Calculated properties

DFT-r2SCAN run on GaRhTi2 (#65) finished: number of 4p electrons per gallium atom in filled states = 2.6, centroid of the occupied Ga 4p PDOS (E_F = 0) = -3.02 eV
DFT-r2SCAN run on MgPd3Sc4 (#123) finished: number of 3d electrons per scandium atom in filled states = 1.8, centroid of the occupied Sc 3d PDOS (E_F = 0) = -1.94 eV, number of 4d electrons per palladium atom in filled states = 9.3, centroid of the occupied Pd 4d PDOS (E_F = 0) = -3.59 eV
DFT-r2SCAN run on Ag3AuCa4 (#25) finished: number of 4d electrons per silver atom in filled states = 9.9, centroid of the occupied Ag 4d PDOS (E_F = 0) = -5.17 eV, number of 5d electrons per gold atom in filled states = 9.9, centroid of the occupied Au 5d PDOS (E_F = 0) = -4.75 eV
DFT-r2SCAN run on Sc8PdZn2 (C2/m) finished: number of 3d electrons per scandium atom in filled states = 1.9, centroid of the occupied Sc 3d PDOS (E_F = 0) = -1.34 eV, number of 4d electrons per palladium atom in filled states = 9.2, centroid of the occupied Pd 4d PDOS (E_F = 0) = -3.94 eV, number of 3d electrons per zinc atom in filled states = 9.9, centroid of the occupied Zn 3d PDOS (E_F = 0) = -7.39 eV